Calculated properties

Calculations on the reaction Hf(NMe2)4 → C8H23HfN4* + H* (by C-H scission; Hf(NMe2)4 = tetrakis(dimethylamido)hafnium) at a full inhibitor layer of CF3C2H4SH (bound by CF3C2H4SH → C3H4SF3* + ½ H2; 5.7 per nm²), less one molecule per cell, on bare Ru(0001) surface (cell footprint 1.57 nm², gas pressure set to 10 Pa) with transition-state theory on r2SCAN+rVV10 (remark: not checked against measurements; an unconfirmed saddle; the reference layer relaxed to a lower form; with estimated vibrations) yield an Arrhenius activation energy Ea with the adsorbed state as initial state, T = 250 °C of 1.49 eV, a log10 of the frequency factor for reaction of the adsorbed molecule in s⁻¹ at 250 °C of 8.6, a log k (base 10, k in s⁻¹) for the surface reaction from the adsorbed state at 250 °C of -5.8 and a decadic logarithm of the reaction probability per incident molecule at 250 °C of -20.4.

With optB88-vdW//r2SCAN+rVV10, we obtain for the reaction O-[C3H9Si]* + Co(iPr-amd)2 → O-Co(iPr-amd)* + [C3H9Si]iPr-amd (Co(iPr-amd)2 = bis(N,N'-diisopropylacetamidinato)cobalt) at a full inhibitor layer of (dimethylamino)trimethylsilane (bound by SiMe3(NMe2) + H* → SiC3H9* + C2H7N; 0.7 per nm²) on methylated a-SiO2 (SiOCH model) with 2.8 Si-CH3 and 1.4 OH per nm² (supercell area of 1.45 nm²) (remark: not checked against measurements; one patch of a glass that a learned potential made; the slab may have a lower form) an ETS − E(separated reactants) of 1.15 eV, an activation barrier from the adsorbed state of 2.37 eV, an E(adsorbed products) − E(separated reactants) of 0.14 eV and a reaction energy from the separated reactants to the separated products of 1.12 eV.

With transition-state theory on ωB97M-V//r2SCAN+rVV10, we obtain for H2 adsorbed on amorphous TiO2 with 4.1 OH nm⁻² after the reaction O-H* + MoO2Br2 → O-MoO2Br* + HBr (supercell area of 1.46 nm²) (remark: not checked against measurements; one patch of a glass that a learned potential made; the precursor's own reaction is doubtful) an Arrhenius activation energy for molecular desorption (250 °C) of 0.01 eV, a common logarithm of k_des in s⁻¹ for the molecularly adsorbed species leaving intact at 150 °C of 12.3, a common logarithm of k_des in s⁻¹ for the molecularly adsorbed species leaving intact at 250 °C of 12.3, a common logarithm of k_des in s⁻¹ for the molecularly adsorbed species leaving intact at 350 °C of 12.4 and a common logarithm of k_des in s⁻¹ for the molecularly adsorbed species leaving intact at 450 °C of 12.3.

Calculations on bis(ethylcyclopentadienyl)ruthenium adsorbed on a full inhibitor layer of butanethiol (bound by BuSH → C4H9S* + ½ H2; 5.0 per nm²) on Mo(110) + (2×1)-O(3-fold hollow) at θ = 1/2 (cell footprint 1.82 nm², gas pressure set to 10 Pa) with transition-state theory on r2SCAN+rVV10 (remark: not checked against measurements; with estimated vibrations) yield a log10 θeq of the intact molecule at 250 °C, neglecting reactions of -7.2.

With r2SCAN+rVV10, we obtain for HfCl4 adsorbed on a full inhibitor layer of ethanol (bound by EtOH + OH* → C2H5O* + H2O; 3.4 per nm²) on native oxide of molybdenum, modeled as amorphous MoO3 with 4.1 OH per nm² (supercell area of 1.46 nm²) (remark: one patch of a glass that a learned potential made) a d_min(Cl_molecule–Mo_surface) of 2.53 angstrom, a d_min(Hf_molecule–O_surface) of 2.06 angstrom, a z-position of the precursor Hf relative to the top heavy atom of the undisturbed layer of -0.9 angstrom and a total Bader charge of the adsorbed molecule of 0.01 e.

With optB88-vdW//r2SCAN+rVV10, we obtain for the reaction MoO2Cl2 → MoO2Cl* + Cl* at a full inhibitor layer of aniline (bound by aniline → C6H6N* + ½ H2; 3.9 per nm²), less one molecule per cell, on bare cubic TaN(100), distorted (1.54 nm² cell) (remark: not checked against measurements; its electronic state is in doubt; the ideal slab's distortion is peculiar to this cell) an E(adsorbed products) − E(separated reactants) of -6.13 eV.

With r2SCAN+rVV10, we obtain for the reaction Ru(tmm)(CO)3 → C7H5O3Ru* + H* (by C-H scission; Ru(tmm)(CO)3 = tricarbonyl(trimethylenemethane)ruthenium) at a full inhibitor layer of (dimethylamino)trimethylsilane (bound by SiMe3(NMe2) → SiC5H14N* + ½ H2; 2.0 per nm²) on bare Rh(111) surface (supercell area of 0.99 nm²) (remark: r2SCAN+rVV10's magnetism here may be an artefact) a length of the reacting C–H bond in the transition-state structure of 1.61 angstrom, a length of the reacting H–Rh bond in the transition-state structure of 1.65 angstrom and a length of the reacting C–Rh bond in the transition-state structure of 2.00 angstrom.

With transition-state theory on optB88-vdW//r2SCAN+rVV10, we obtain for the reaction [C6H6N]* + WOCl4 → Cl* + [C6H6N]WOCl3 at a full inhibitor layer of aniline (bound by aniline + OH* → C6H6N* + H2O; 4.5 per nm²), less one molecule per cell, on amorphous Al2O3 with 7.2 OH/nm² (cell footprint 1.11 nm², gas pressure set to 10 Pa) (remark: not checked against measurements; from a constrained structure, not a true saddle; one patch of a glass that a learned potential made; the slab has a lower form; with estimated vibrations) a lg(r_net / s⁻¹) per site, competing pathways excluded, T = 250 °C of -1.9, a lg(r_net / s⁻¹) per site, competing pathways excluded, T = 400 °C of -1.6 and a lg(r_net / s⁻¹) per site, competing pathways excluded, T = 550 °C of -1.4.

Calculations on the reaction 2 SiC4H11O3* → SiC4H12O3* + C4H9 + SiHO3* at a full inhibitor layer of butyltrihydroxysilane (bound by Si(nBu)(OH)3 → SiC4H11O3* + ½ H2; 5.6 per nm²) on bare TiN(100) (1.78 nm² cell) with r2SCAN+rVV10 (remark: this method missed its lab check on layers' densities and losses; other bonds change too) yield an activation energy barrier of 3.27 eV.

With transition-state theory on rev-vdW-DF2//r2SCAN+rVV10, we obtain for the reaction CoCp2 → C10H9Co* + H* (by C-H scission; CoCp2 = bis(cyclopentadienyl)cobalt) at a full inhibitor layer of aniline (bound by aniline → C6H6N* + ½ H2; 2.0 per nm²), less one molecule per cell, on bare Co(0001) (1.47 nm² cell, gas at 10 Pa) (remark: not checked against measurements; an unconfirmed saddle; with estimated vibrations) an Arrhenius activation energy Ea with the adsorbed state as initial state, T = 250 °C of 0.12 eV and a decadic logarithm of the reaction probability per incident molecule at 250 °C of 0.0.

Calculations on HfCl4 adsorbed on a full inhibitor layer of 3-hexyne (bound by hexyne → C6H10*; 0.6 per nm²) on non-crystalline RuO2 skin on Ru(0001) carrying 3.8 OH groups per nm² (native oxide of ruthenium, modelled) (supercell area of 1.57 nm²) with transition-state theory on optB88-vdW//r2SCAN+rVV10 (remark: not checked against measurements; its electronic state is in doubt; one patch of a glass that a learned potential made; with estimated vibrations) yield an Arrhenius activation energy for molecular desorption (250 °C) of 2.30 eV, a common logarithm of k_des in s⁻¹ for the molecularly adsorbed species leaving intact at 150 °C of -8.7, a common logarithm of k_des in s⁻¹ for the molecularly adsorbed species leaving intact at 250 °C of -3.4 and a common logarithm of k_des in s⁻¹ for the molecularly adsorbed species leaving intact at 350 °C of 0.1.

Calculations on MoCl5 adsorbed on a full inhibitor layer of phenylphosphonic acid (bound by PhPO3H2 → PC6H6O3* + ½ H2; 2.0 per nm²), less one molecule per cell, on bare W(110) surface (cell footprint 1.48 nm², gas pressure set to 10 Pa) with transition-state theory on optB88-vdW//r2SCAN+rVV10 (remark: not checked against measurements; with estimated vibrations) yield a log10 θeq of the intact molecule at 400 °C, neglecting reactions of 0.0.

With r2SCAN+rVV10, we obtain for the reaction N-H* + Ru(EtCp)2 → N-Ru(EtCp)* + EtCpH (Ru(EtCp)2 = bis(ethylcyclopentadienyl)ruthenium) at a full inhibitor layer of pinacolborane (bound by HBpin + H* → BC6H12O2* + H2; 1.7 per nm²) on amorphous Si3N4 with 4.3 NH2 and 4.3 NH per nm² (1.16 nm² cell) (remark: not checked against measurements; its edge-sharing tetrahedra may be unusually reactive; one patch of a glass that a learned potential made; the slab has a lower form) an ETS − E(separated reactants) of 1.90 eV, an activation barrier from the adsorbed state of 2.64 eV, a change in transition-state energy due to the inhibitor (inhibited − uninhibited, most favorable site on each) of 0.29 eV, an E(adsorbed products) − E(separated reactants) of 1.42 eV and a reaction energy from the separated reactants to the separated products of 2.61 eV.

With ωB97M-V//r2SCAN+rVV10, we obtain for the reaction O-H* + SiMe2(nOct)(NMe2) → O-SiMe2(nOct)* + HNMe2 (SiMe2(nOct)(NMe2) = (dimethylamino)dimethyl(octyl)silane) on amorphous HfO2 with 6.7 OH/nm² (supercell area of 2.39 nm²) (remark: r2SCAN+rVV10 missed its lab check on barriers; a lower path may exist; includes a rearrangement of the surface; one patch of a glass that a learned potential made) an activation barrier from the adsorbed state of 1.51 eV.

Calculations on the reaction MoOCl3* + H2 → MoHOCl2* + HCl on Cu2O(100) with 5.6 bridging OH per nm² (a model of copper's native oxide), carrying the product of O-H* + MoOCl4 → O-MoOCl3* + HCl (1.43 nm² cell) with r2SCAN+rVV10 (remark: not checked against measurements; the precursor's own reaction is doubtful) yield an activation barrier from the adsorbed state of 1.08 eV, an ETS − E(separated reactants) of 0.98 eV, an E(adsorbed products) − E(separated reactants) of 0.97 eV, a reaction energy from the separated reactants to the separated products of 1.30 eV and an energy of desorption of the volatile product of 0.33 eV.

Calculations on the reaction Si3H8 → Si2H5* + SiH3* on bare Ge(100) in the p(2×2) buckled-dimer reconstruction (supercell area of 1.28 nm²) with optB88-vdW//r2SCAN+rVV10 (remark: r2SCAN+rVV10 missed its lab check on barriers; a lower path may exist) yield an activation barrier from the adsorbed state of 0.95 eV and an ETS − E(separated reactants) of 0.27 eV.

Calculations on the initial uptake of trichloro(cyclopentadienyl)hafnium with no inhibitor on disordered RuO2 layer on Ru(0001), with 3.8 OH per nm² (a model of ruthenium's native oxide) versus amorphous SiO2 with 4.1 OH per nm² (precursor at 10 Pa) with transition-state theory on r2SCAN+rVV10 (no better than guessing on published processes) (remark: this method missed its lab check on sticking probabilities; first steps on ideal surfaces, not a film's selectivity; one patch of a glass that a learned potential made; the slab has a lower form; this approach missed its lab check on selectivity; uptake on SiO2 may be too low; uptake on oxidised Ru may be too high) yield a log₁₀ of the uptake-rate ratio of oxidized Ru to SiO2 at 150 °C of 1.2, a log₁₀ of the uptake-rate ratio of oxidized Ru to SiO2 at 250 °C of 2.2 and a log₁₀ of the uptake-rate ratio of oxidized Ru to SiO2 at 350 °C of 2.8.

With r2SCAN+rVV10, we obtain for tricarbonyl(2,3-dimethylbutadiene)ruthenium adsorbed on Si(100)-(2×1), with one OH and one H on each dimer, and every OH on the same side of the row (1.18 nm² cell) a d_min(O_molecule–H_surface) of 2.00 angstrom.

Calculations on H2 adsorbed on a full inhibitor layer of butylphosphonic acid (bound by BuPO3H2 + OH* → PC4H10O3* + H2O; 1.4 per nm²) on W native oxide, modeled as a-WO3 with 4.1 OH/nm² (cell footprint 1.46 nm², gas pressure set to 10 Pa) with transition-state theory on rev-vdW-DF2//r2SCAN+rVV10 (remark: r2SCAN+rVV10 missed its lab check on layers' densities and losses; one patch of a glass that a learned potential made) yield a log10 θeq of the intact molecule at 250 °C, neglecting reactions of -8.2.

Calculations on methoxo(methyl)bis(methylcyclopentadienyl)hafnium adsorbed on amorphous Si2N2O with 1.7 NH2, 3.4 OH and 3.4 NH per nm² (1.18 nm² cell) with r2SCAN+rVV10 (remark: not checked against measurements; one patch of a glass that a learned potential made; the slab has a lower form) yield a molecular ΔE_ads (negative for binding) of -1.14 eV.

With transition-state theory on rev-vdW-DF2//r2SCAN+rVV10, we obtain for the reaction [C4H9S]* + Ru(C6H6)(chd) → [C4H9S]Ru(C6H6)* + chd (Ru(C6H6)(chd) = (benzene)(1,3-cyclohexadiene)ruthenium) at a full inhibitor layer of butanethiol (bound by BuSH → C4H9S* + ½ H2; 6.1 per nm²) on bare Cu(111) (1.48 nm² cell, gas at 10 Pa) (remark: not checked against measurements; from a constrained structure, not a true saddle; the final products' energy is unknown; with estimated vibrations) a lg(r_net / s⁻¹) per site, competing pathways excluded, T = 150 °C of -92.9, a lg(r_net / s⁻¹) per site, competing pathways excluded, T = 250 °C of -75.3 and a lg(r_net / s⁻¹) per site, competing pathways excluded, T = 350 °C of -63.2.

Calculations on the initial uptake of dimethylbis(methylcyclopentadienyl)hafnium with no inhibitor on Cu(111) (clean) vs. a-SiO2 (4.1 OH nm⁻²) (at 10 Pa precursor) with transition-state theory on rev-vdW-DF2//r2SCAN+rVV10 (no better than guessing on published processes) (remark: this method missed its lab check on sticking probabilities; first steps on ideal surfaces, not a film's selectivity; one patch of a glass that a learned potential made; the limits are for a further step that takes 1 s or no time; the slab has a lower form; this approach missed its lab check on selectivity; uptake on Cu(111) may be too high) yield a lower estimate of log10 of the relative uptake rate, Cu(111) vs. SiO2, at T = 150 °C of -8.3, a lower estimate of log10 of the relative uptake rate, Cu(111) vs. SiO2, at T = 250 °C of -6.4, a lower estimate of log10 of the relative uptake rate, Cu(111) vs. SiO2, at T = 350 °C of -5.0, an upper estimate of log10 of the uptake rate on Cu(111) relative to SiO2 at 150 °C of -5.1, an upper estimate of log10 of the uptake rate on Cu(111) relative to SiO2 at 250 °C of -4.2 and an upper estimate of log10 of the uptake rate on Cu(111) relative to SiO2 at 350 °C of -3.5.

Calculations on the reaction HfCl4 → HfCl3* + Cl* at a full inhibitor layer of aniline (bound by aniline → aniline*; 1.3 per nm²) on bare Ir(111) surface (supercell area of 1.59 nm²) with r2SCAN+rVV10 yield a Bader net atomic charge of the reacting Ir at the saddle point of 0.12 e, a Bader net atomic charge of the reacting Hf at the saddle point of 2.23 e and a Bader net atomic charge of the reacting Cl at the saddle point of -0.54 e.